2D heterostructure HfS3/HfSeS by HSE06 with r2SCAN's spin-orbit shift -> computed bandgap of HfSeS 1.41 eV, computed bandgap of HfS3 1.94 eV
InOBr on PdSe2 by HSE06 with r2SCAN's spin-orbit shift -> computed bandgap of PdSe2 2.25 eV, computed bandgap of InOBr 3.65 eV
2D heterostructure CF/InSe by HSE06 with r2SCAN's spin-orbit shift -> computed bandgap of InSe 2.39 eV, computed bandgap of CF 4.91 eV
2D heterostructure PtSSe/MoSe2 by HSE06 with r2SCAN's spin-orbit shift -> computed bandgap of MoSe2 1.79 eV, computed bandgap of PtSSe 2.11 eV
2D heterostructure PtSe2/PtSeS by HSE06 with r2SCAN's spin-orbit shift -> computed bandgap of PtSeS 2.11 eV, computed bandgap of PtSe2 1.74 eV
2D heterostructure ZrS3/WS2 by HSE06 with r2SCAN's spin-orbit shift -> computed bandgap of WS2 2.04 eV, computed bandgap of ZrS3 2.01 eV
2D heterostructure MoxW1−xTe2 (x = 0.25)/HfNBr by HSE06 with r2SCAN's spin-orbit shift -> computed bandgap of HfNBr 2.97 eV, computed bandgap of Mo0.25W0.75Te2 1.22 eV
WSe2 on PtTe2 by HSE06 with r2SCAN's spin-orbit shift -> computed bandgap of PtTe2 0.646 eV, computed bandgap of WSe2 1.72 eV
2D heterostructure MgCl2/BiOI by HSE06 with r2SCAN's spin-orbit shift -> computed bandgap of BiOI 2.01 eV, computed bandgap of MgCl2 7.44 eV
BN on GeH by HSE06 with r2SCAN's spin-orbit shift -> computed bandgap of GeH 1.95 eV, computed bandgap of BN 5.65 eV
2D heterostructure CH/MoSe2 by HSE06 with r2SCAN's spin-orbit shift -> computed bandgap of MoSe2 1.79 eV, computed bandgap of CH 4.32 eV
2D heterostructure MoxW1−xS2 (x = 0.75)/PtS2 by HSE06 with r2SCAN's spin-orbit shift -> computed bandgap of PtS2 2.62 eV, computed bandgap of Mo0.75W0.25S2 2.06 eV
2D heterostructure MgI2/PtSTe by HSE06 with r2SCAN's spin-orbit shift -> computed bandgap of PtSTe 1.23 eV, computed bandgap of MgI2 4.25 eV
2D heterostructure WSi2N4/HfSe3 by HSE06 with r2SCAN's spin-orbit shift -> computed bandgap of HfSe3 1.05 eV, computed bandgap of WSi2N4 2.73 eV
2D heterostructure SnSe2/Cu2WS4 by HSE06 with r2SCAN's spin-orbit shift -> computed bandgap of Cu2WS4 2.48 eV, computed bandgap of SnSe2 1.45 eV
2D heterostructure MgPSe3/MoSeS by HSE06 with r2SCAN's spin-orbit shift -> computed bandgap of MoSeS 1.94 eV, computed bandgap of MgPSe3 3.04 eV
2D heterostructure ScOBr/GeS by HSE06 with r2SCAN's spin-orbit shift -> computed bandgap of GeS 2.38 eV, computed bandgap of ScOBr 4.83 eV
2D heterostructure MoS2/PbI2 by HSE06 with r2SCAN's spin-orbit shift -> computed bandgap of PbI2 2.54 eV, computed bandgap of MoS2 2.07 eV
2D heterostructure MoSeS/SnS2 by HSE06 with r2SCAN's spin-orbit shift -> computed bandgap of SnS2 2.46 eV, computed bandgap of MoSeS 1.94 eV